First-principles data

W2NiB2 (space group Immm) by DFT-r2SCAN => formation enthalpy -0.46 eV atom⁻¹
NaGeSe2 (space group P2/m) by r2SCAN+rVV10 => formation enthalpy -0.74 eV atom⁻¹
Tl2CuCoO4 (space group Fddd) by r2SCAN+U+rVV10 => formation enthalpy -0.71 eV atom⁻¹
SrNi2Ir (space group Pmmn) by DFT-r2SCAN => formation enthalpy -0.14 eV atom⁻¹
KCdMnCl5 (space group C2/c) by r2SCAN+U+rVV10 => formation enthalpy -1.66 eV atom⁻¹
CuFeAlO4 (space group P21) by r2SCAN+U => formation enthalpy -2.01 eV atom⁻¹
Cs2VCl5F (space group I4mm) by r2SCAN+U+rVV10 => formation enthalpy -2.06 eV atom⁻¹
Ag3Au (space group Pmmn) by DFT-r2SCAN => formation enthalpy -0.05 eV atom⁻¹
C9H11NO6S (space group P-1) by r2SCAN+rVV10 => formation enthalpy -0.53 eV atom⁻¹
C9H7BrN2O (space group P21/c) by r2SCAN+rVV10 => formation enthalpy -0.04 eV atom⁻¹
Ag3Bi3AlS8 (space group R-3m) by DFT-r2SCAN => formation enthalpy -0.43 eV atom⁻¹
ZrVCl6 (space group P-31c) by r2SCAN+U+rVV10 => formation enthalpy -1.92 eV atom⁻¹